Crystal & Space group & Method & Theoretical band gap [eV] \\
\hline
monoclinic ordered Ta0.5Nb1.5Se & C2/m, No. 12 & HSE06 with spin-orbit coupling & 0.00 \\